formula; symmetry; method; result
monoclinic Li2CeS3; C2/c; r2SCAN; "electron density of states mass 34 m_e; effective density of conduction states at 300 K 5.1e+21 per cm³; distance to the next conduction band 0.00 eV; hole mass 1.0 m_e; hole density of states mass 1.4 m_e; effective density of valence states at 300 K 4.2e+19 per cm³"
K2C5O9N8; P-1; r2SCAN; "electron density of states mass 15 m_e; effective density of conduction states at 300 K 1.5e+21 per cm³; distance to the next conduction band 0.12 eV; hole mass 18 m_e; hole density of states mass 11 m_e; effective density of valence states at 300 K 9.1e+20 per cm³"
trigonal RbGaSbH; P3m1; r²SCAN+rVV10; "electron density of states mass 0.13 m_e; effective density of conduction states at 300 K 1.1e+18 per cm³; distance to the next conduction band 2.35 eV; hole mass 0.40 m_e; hole density of states mass 1.3 m_e; effective density of valence states at 300 K 3.6e+19 per cm³"
rhombohedral K2CaHgCl6; R3; r²SCAN+rVV10; "electron density of states mass 0.75 m_e; effective density of conduction states at 300 K 1.6e+19 per cm³; distance to the next conduction band 2.77 eV; hole mass 2.3 m_e; hole density of states mass 5.4 m_e; effective density of valence states at 300 K 3.2e+20 per cm³"
C2H7O8P2Yb; P-1; r²SCAN+rVV10; "electron density of states mass 19 m_e; effective density of conduction states at 300 K 2.1e+21 per cm³; distance to the next conduction band of its spin 0.04 eV; distance to the conduction bottom of the other spin 4.88 eV; hole mass 4.7 m_e; hole mass within layers 5.3 m_e"
hexagonal Na5AgP2; P6_3/mmc; r2SCAN; "electron density of states mass 1.0 m_e; effective density of conduction states at 300 K 2.6e+19 per cm³; distance to the next conduction band 0.27 eV; hole mass 1.9 m_e; hole density of states mass 3.3 m_e; effective density of valence states at 300 K 1.5e+20 per cm³"
trigonal CrSeS; P-3m1; r²SCAN+rVV10; "electron density of states mass 5.3 m_e; effective density of conduction states at 300 K 3.1e+20 per cm³; distance to the next conduction band of its spin 0.00 eV; hole mass 1.6 m_e; hole density of states mass 3.2 m_e; effective density of valence states at 300 K 1.4e+20 per cm³"
orthorhombic Pb3Te2S; Immm; r²SCAN+rVV10; "electron density of states mass 0.40 m_e; effective density of conduction states at 300 K 6.4e+18 per cm³; distance to the next conduction band 0.73 eV; hole mass 0.16 m_e; hole density of states mass 0.32 m_e; effective density of valence states at 300 K 4.6e+18 per cm³"
orthorhombic Cs2PdCl2F2; Cmmm; r²SCAN+rVV10; "electron density of states mass 3.7 m_e; effective density of conduction states at 300 K 1.8e+20 per cm³; distance to the next conduction band 2.94 eV; hole mass 5.4 m_e; hole density of states mass 6.2 m_e; effective density of valence states at 300 K 3.8e+20 per cm³"
ZnMnF4; P21/c; r²SCAN+U; "electron density of states mass 0.50 m_e; effective density of conduction states at 300 K 8.8e+18 per cm³; distance to the next conduction band of its spin 1.36 eV; hole mass 19 m_e; hole density of states mass 18 m_e; effective density of valence states at 300 K 1.9e+21 per cm³"
triclinic C32H34N4O2; P-1; r²SCAN+rVV10; "electron density of states mass 9.3 m_e; effective density of conduction states at 300 K 7.1e+20 per cm³; distance to the next conduction band of its spin 1.14 eV; hole density of states mass 12 m_e; effective density of valence states at 300 K 1.1e+21 per cm³; distance to the next valence band of its spin 0.65 eV"
tetragonal SrCa4Te5; I4/mmm; r²SCAN+rVV10; "electron density of states mass 0.85 m_e; effective density of conduction states at 300 K 2e+19 per cm³; distance to the next conduction band 0.08 eV; hole mass 0.62 m_e; hole density of states mass 1.1 m_e; effective density of valence states at 300 K 2.8e+19 per cm³"
tetragonal CuAt; I4/m; r²SCAN+rVV10; "electron density of states mass 0.71 m_e; effective density of conduction states at 300 K 1.5e+19 per cm³; distance to the next conduction band 2.30 eV; hole mass 0.63 m_e; hole density of states mass 3.2 m_e; effective density of valence states at 300 K 1.4e+20 per cm³"
monoclinic PmSmTb2N4; P2/m; r2SCAN; "electron density of states mass 0.44 m_e; effective density of conduction states at 300 K 7.4e+18 per cm³; distance to the next conduction band 0.00 eV; hole mass 0.49 m_e; hole density of states mass 1.1 m_e; effective density of valence states at 300 K 2.8e+19 per cm³"
monoclinic Sr3In2(PO4)4; P2_1/c; r2SCAN; "electron density of states mass 0.51 m_e; effective density of conduction states at 300 K 9.2e+18 per cm³; distance to the next conduction band 1.28 eV; hole mass 15 m_e; hole density of states mass 13 m_e; effective density of valence states at 300 K 1.1e+21 per cm³"
Al4SnSe7; Pc; r²SCAN+rVV10; "electron density of states mass 1.5 m_e; effective density of conduction states at 300 K 4.6e+19 per cm³; distance to the next conduction band 0.13 eV; hole mass 2.4 m_e; hole density of states mass 4.8 m_e; effective density of valence states at 300 K 2.6e+20 per cm³"
monoclinic K2SeS2O6; P2_1/c; r2SCAN; "electron density of states mass 7.5 m_e; effective density of conduction states at 300 K 5.2e+20 per cm³; distance to the next conduction band 0.00 eV; hole mass 11 m_e; hole density of states mass 9.9 m_e; effective density of valence states at 300 K 7.8e+20 per cm³"
monoclinic Cs4ZrO4; P2_1/c; r²SCAN+rVV10; "electron density of states mass 0.49 m_e; effective density of conduction states at 300 K 8.5e+18 per cm³; distance to the next conduction band 0.28 eV; hole mass 8.8 m_e; hole density of states mass 13 m_e; effective density of valence states at 300 K 1.2e+21 per cm³"
monoclinic Ba2CeCo2O6; C2/m; r²SCAN+U; "electron density of states mass 39 m_e; effective density of conduction states at 300 K 6.1e+21 per cm³; distance to the next conduction band of its spin 0.03 eV; hole mass 10 m_e; hole density of states mass 8.1 m_e; effective density of valence states at 300 K 5.8e+20 per cm³"
monoclinic YCuSnSe3; P2_1/m; r2SCAN; "electron density of states mass 1.1 m_e; effective density of conduction states at 300 K 2.8e+19 per cm³; distance to the next conduction band 0.40 eV; hole mass 1.3 m_e; hole density of states mass 2.3 m_e; effective density of valence states at 300 K 8.8e+19 per cm³"
tetragonal Cs2AgICl6; I4/mmm; r²SCAN+rVV10; "electron density of states mass 0.70 m_e; effective density of conduction states at 300 K 1.5e+19 per cm³; distance to the next conduction band 1.81 eV; hole mass 0.43 m_e; hole density of states mass 2.8 m_e; effective density of valence states at 300 K 1.2e+20 per cm³"
tetragonal FrPb2F5; I4/mmm; r²SCAN+rVV10; "electron density of states mass 0.75 m_e; effective density of conduction states at 300 K 1.6e+19 per cm³; distance to the next conduction band 0.25 eV; hole mass 0.93 m_e; hole density of states mass 2.5 m_e; effective density of valence states at 300 K 9.8e+19 per cm³"
Th(CO3)2; C2/c; r2SCAN; "electron density of states mass 11 m_e; effective density of conduction states at 300 K 9.1e+20 per cm³; distance to the next conduction band 0.00 eV; hole mass 3.9 m_e; hole density of states mass 6.2 m_e; effective density of valence states at 300 K 3.9e+20 per cm³"
SrGa2O4; P21/c; r2SCAN; "electron density of states mass 0.38 m_e; effective density of conduction states at 300 K 5.8e+18 per cm³; distance to the next conduction band 1.65 eV; hole mass 20 m_e; hole density of states mass 11 m_e; effective density of valence states at 300 K 9.1e+20 per cm³"
orthorhombic SrB2S4; Cccm; r2SCAN; "electron density of states mass 0.62 m_e; effective density of conduction states at 300 K 1.2e+19 per cm³; distance to the next conduction band 0.87 eV; hole mass 0.78 m_e; hole density of states mass 2.9 m_e; effective density of valence states at 300 K 1.3e+20 per cm³"
tetragonal SrNd2Al2O7; I4/mmm; r2SCAN; "electron density of states mass 0.60 m_e; effective density of conduction states at 300 K 1.2e+19 per cm³; distance to the next conduction band 1.63 eV; hole mass 1.4 m_e; hole density of states mass 3.2 m_e; effective density of valence states at 300 K 1.4e+20 per cm³"
BaCuInP2; C2/m; r2SCAN; "electron density of states mass 0.59 m_e; effective density of conduction states at 300 K 1.1e+19 per cm³; distance to the next conduction band 0.13 eV; hole mass 0.60 m_e; hole density of states mass 1.2 m_e; effective density of valence states at 300 K 3.5e+19 per cm³"
monoclinic Fr2TcF7; C2/c; r2SCAN; "electron density of states mass 25 m_e; effective density of conduction states at 300 K 3.1e+21 per cm³; distance to the next conduction band of its spin 0.05 eV; hole density of states mass 26 m_e; effective density of valence states at 300 K 3.2e+21 per cm³; distance to the next valence band of its spin 0.07 eV"
triclinic Ca2Te3O8; P-1; r2SCAN; "electron density of states mass 2.8 m_e; effective density of conduction states at 300 K 1.2e+20 per cm³; distance to the next conduction band 0.21 eV; hole mass 2.7 m_e; hole density of states mass 3.6 m_e; effective density of valence states at 300 K 1.7e+20 per cm³"
triclinic RbNbH2Cl8; P-1; r²SCAN+rVV10; "electron density of states mass 6.4 m_e; effective density of conduction states at 300 K 4.1e+20 per cm³; distance to the next conduction band 0.02 eV; hole mass 4.8 m_e; hole density of states mass 9.0 m_e; effective density of valence states at 300 K 6.7e+20 per cm³"
tetragonal Na2YAcF8; I-4m2; r2SCAN; "electron density of states mass 0.57 m_e; effective density of conduction states at 300 K 1.1e+19 per cm³; distance to the next conduction band 0.80 eV; hole mass 4.3 m_e; hole density of states mass 6.6 m_e; effective density of valence states at 300 K 4.3e+20 per cm³"
elpasolite Cs2KCrF6; -; r²SCAN+U; "electron density of states mass 5.3 m_e; effective density of conduction states at 300 K 3.1e+20 per cm³; distance to the next conduction band of its spin 0.04 eV; distance to the conduction bottom of the other spin 0.84 eV; hole density of states mass 44 m_e; effective density of valence states at 300 K 7.3e+21 per cm³"